DFT results

According to hybrid DFT (HSE06), RbKCeBr6 (space group P-31c) has a calculated minimum direct band gap of 2.66 eV and a bandgap calculated with spin–orbit coupling (SOC) of 2.53 eV.
According to hybrid DFT (HSE06), Cs2NaTmBr6 (space group Fm-3m) (remark: 4f levels left out) has a calculated minimum direct band gap of 5.68 eV.